We ran r2SCAN+U+rVV10 on In2V2O7 in C2/m and found that its four-phonon contribution to the total scattering rate of heat-carrying phonons at 300 K (BTE, r2SCAN+U) is 7.7 %, its r2SCAN+U BTE phonon MFP at 50% thermal conductivity accumulation at 300 K is 28.7 nm and its r²SCAN+U+vdW polycrystal-to-single-crystal lattice thermal conductivity ratio at 300 K and 50 nm grain size is 63.0 %.
When VNiLiO4 in P4_322 (temperature: 300) is calculated with r2SCAN+U, the four-phonon contribution to the total scattering rate of heat-carrying phonons at 300 K (BTE, r2SCAN+U) is 4.4 % and the r2SCAN+U BTE phonon MFP at 50% thermal conductivity accumulation at 300 K is 32.8 nm.
We ran r2SCAN+U on NiHo2BaO5 in Immm (temperature: 300) and found that its four-phonon contribution to the total scattering rate of heat-carrying phonons at 300 K (BTE, r2SCAN+U) is 10.2 % and its r2SCAN+U BTE phonon MFP at 50% thermal conductivity accumulation at 300 K is 10.7 nm.
We ran r2SCAN+U on NiAsO3 in P-31m (temperature: 300) and found that its four-phonon contribution to the total scattering rate of heat-carrying phonons at 300 K (BTE, r2SCAN+U) is 3.2 % and its r2SCAN+U BTE phonon MFP at 50% thermal conductivity accumulation at 300 K is 88.5 nm.
When Cu5O2(PO4)2 in P-1 (temperature: 300) is calculated with r2SCAN+U, the four-phonon contribution to the total scattering rate of heat-carrying phonons at 300 K (BTE, r2SCAN+U) is 27.0 % and the r2SCAN+U BTE phonon MFP at 50% thermal conductivity accumulation at 300 K is 3.2 nm.
We ran r2SCAN+U on trirutile-type NiSb2O6 (temperature: 300) and found that its four-phonon contribution to the total scattering rate of heat-carrying phonons at 300 K (BTE, r2SCAN+U) is 3.4 % and its r2SCAN+U BTE phonon MFP at 50% thermal conductivity accumulation at 300 K is 103.8 nm.
We ran r2SCAN+U on NiGeTeO6 in P312 (temperature: 300) and found that its four-phonon contribution to the total scattering rate of heat-carrying phonons at 300 K (BTE, r2SCAN+U) is 4.4 % and its r2SCAN+U BTE phonon MFP at 50% thermal conductivity accumulation at 300 K is 58.9 nm.
When kagome-staircase V2Ni3O8 (temperature: 300) is calculated with r2SCAN+U, the four-phonon contribution to the total scattering rate of heat-carrying phonons at 300 K (BTE, r2SCAN+U) is 3.0 % and the r2SCAN+U BTE phonon MFP at 50% thermal conductivity accumulation at 300 K is 79.9 nm.